Calculated properties

According to DFT-HSE06, the (001) surface of Ra2PdO3 (Immm) (13.5 Å film) has a mean nearest-neighbor separation of 2.288 Å, a geometric slab thickness excluding atomic radii of 10.85 Å and a minimum distance between any two atoms of 2.027 Å.
According to DFT-r2SCAN, a Mn₃Co₄Ga(100) slab (I4/mmm) (t_film = 4.0 Å) has a mean nearest-neighbor separation of 2.421 Å, a geometric slab thickness excluding atomic radii of 3.705 Å and a minimum distance between any two atoms of 2.299 Å.
According to DFT-PBEsol, the (100) surface of In4AlP4Sb (I-4m2) (6.3 Å film) has a mean nearest-neighbor separation of 2.517 Å, a geometric slab thickness excluding atomic radii of 5.197 Å and a minimum distance between any two atoms of 2.358 Å.
At the DFT-r2SCAN level, the (100) surface of CaHf2Ir2 (I4/mmm) (4.4 Å film) shows a mean nearest-neighbor separation of 2.580 Å, a geometric slab thickness excluding atomic radii of 2.311 Å and a minimum distance between any two atoms of 2.460 Å.